Calculated properties

Formula & Symmetry & Case & Functional & Static permittivity entered in the AMSET transport calculation & Effective phonon energy for polar optical scattering [meV] \\
\hline
HgAs$_2$ & Pna2$_1$, No. 33 & temperature: 600, bands: hse06, carriers: electrons, doping: 19 & phonons at Γ and the response to a field (r2SCAN) & 20.7 & 9 \\
ThCoBi & F-43m, No. 216 & temperature: 900, bands: hse06, carriers: holes, doping: 19 & phonons at Γ and the response to a field (r2SCAN) & 37.6 & 20 \\
Li$_2$HfTiIr$_2$GeSi & R3m, No. 160 & temperature: 900, bands: hse06, carriers: holes, doping: 19 & phonons at Γ and the response to a field (r2SCAN) & 28.0 & 30 \\
sulvanite-type copper vanadium telluride & P-43m, No. 215 & temperature: 900, bands: hse06, carriers: electrons, doping: 19 & phonons at Γ and the response to a field (r2SCAN) & 10.8 & 13 \\